[hybrid DFT (HSE06)] MnCdSSe (P3m1), magnetic moments reversed on every other (0001) plane: magnetization M = 0.00 μB/atom
[PBE+D4] InN (indium nitride) (remark: doubtful: it includes the strain energy of another functional's geometry): E_f = -0.04 eV per atom [lab value: formation enthalpy -4.8 kcal/mol (298 K)]